{"formula": "BaSi (barium monosilicide)", "sg": "Pnma", "xc": "PBEsol+D3", "N(E) within ~0.4 eV of E_F [states/eV per atom]": 0.482}
{"formula": "HfNbSeTe3", "sg": "Pm", "case": "neutral V_Nb center, supercell of 24 atoms", "xc": "vdW-DF-cx", "N(E) within ~0.4 eV of E_F [states/eV per atom]": 0.502}